Simulation summary

rhombohedral barium titanate, C(O) center; r2SCAN with HSE06 band edges (remark: such peaks were too low in GaN); vertical emission energy for radiative hole capture by the 0 state: 0.79 eV
ZrO2 [P42/nmc], Se on O's site; r2SCAN with HSE06 band edges (remark: the carriers may be the host's own; such peaks were too low in GaN); vertical emission energy for radiative hole capture by the -2 state: 4.36 eV
orthorhombic HZO (HfZrO4) [No. 65], Na(i) center; r2SCAN with HSE06 band edges + a polaron self-interaction correction (remark: the carriers may be the host's own; a lower state may be missing; such peaks were too low in GaN); vertical emission energy for radiative hole capture by the 0 state: 3.88 eV
monoclinic arsenic triselenide (As2Se3) [No. 12], Ru(As) center, Wyckoff letter i, multiplicity 4, bonded to 6 Se, mean bond length 2.68 Å; r2SCAN+rVV10 with HSE06 band edges (remark: such peaks were too low in GaN; this method missed its lab check on levels); vertical emission energy for radiative hole capture by the -1 state: 0.55 eV
ferroelectric lithium tantalate, As(i) center; r2SCAN with HSE06 band edges (remark: a lower state may be missing; an unsure finite-size correction; such peaks were too low in GaN); vertical emission energy for radiative hole capture by the +4 state: 1.42 eV
orthorhombic silicon carbodiimide nitride (Si2CN4) [No. 41], Mg(Si) center; r2SCAN with HSE06 band edges + a polaron self-interaction correction (remark: such peaks were too low in GaN); emission peak energy for radiative electron capture in charge state -1: 2.68 eV
orthorhombic disilicon dinitride oxide (Si2ON2) [No. 36], W(Si) center; r2SCAN with HSE06 band edges (remark: such peaks were too low in GaN); emission peak energy for radiative electron capture in charge state +1: 2.60 eV
silicon (Si), H(Si) center; r2SCAN with HSE06 band edges (remark: not converged with the cell's size; such peaks were too low in GaN; this method missed its lab check on levels); emission peak energy for radiative electron capture in charge state +1: 0.64 eV
rhombohedral indium gallium zinc oxide (ZnInGaO4) [No. 160], Re(Zn) center; r2SCAN with HSE06 band edges (remark: an unsure finite-size correction; such peaks were too low in GaN); emission peak energy for radiative electron capture in charge state +4: 1.21 eV
zinc-blende CdS [F-43m], Fe on Cd's site; r2SCAN with HSE06 band edges (remark: such peaks were too low in GaN; this method missed its lab check on levels); vertical emission energy for radiative hole capture by the 0 state: 0.91 eV
tetragonal zinc orthostannate (Zn2SnO4) [No. 91], Bi(Sn) center; r2SCAN with HSE06 band edges (remark: such peaks were too low in GaN; this method missed its lab check on levels); vertical emission energy for radiative hole capture by the 0 state: 1.35 eV
2H-tungsten diselenide, Cr(W) center; r2SCAN+rVV10 with HSE06 band edges (remark: a lower state may be missing; such peaks were too low in GaN; this method missed its lab check on levels); vertical emission energy for radiative hole capture by the -1 state: 0.89 eV
diamond (carbon), Mo(i) center; r2SCAN with HSE06 band edges (remark: a lower state may be missing; not converged with the cell's size; such peaks were too low in GaN); emission peak energy for radiative electron capture in charge state +1: 3.93 eV
cristobalite-like germanium diselenide [No. 122], La(Ge) center; r2SCAN+rVV10 with HSE06 band edges + a polaron self-interaction correction (remark: a charge may not be stable; such peaks were too low in GaN; this method missed its lab check on levels); emission peak energy for radiative electron capture in charge state 0: 0.87 eV
zinc-blende silicon carbide, Cr(Si) center; r2SCAN with HSE06 band edges (remark: such peaks were too low in GaN; this method missed its lab check on levels); emission peak energy for radiative electron capture in charge state +1: 1.30 eV
alpha-silicon nitride, Mn(i) center; r2SCAN with HSE06 band edges (remark: a lower state may be missing; such peaks were too low in GaN); vertical emission energy for radiative hole capture by the +1 state: 2.70 eV